Simulation summary

reaction chd* → cyclo[CH2CHCHCHCHCH]* + H* on Si-terminated tetragonal WSi2(112), chd: 1,3-cyclohexadiene; rev-vdW-DF2; stretched C-H bond length in the TS geometry (bond breaking) 1.44 Å; rigid-slab imaginary frequency at the first-order saddle point, given as a positive number 945 1/cm; total net Bader charge of the adsorbed species in the TS geometry -0.66 e; zero-point energy correction to the forward activation energy -0.19 eV